r2SCAN run on Heusler MnRh2Sn (space group Fm-3m, No. 225) finished: Rh spin moment = 0.52 μB, Mn spin moment = 4.01 μB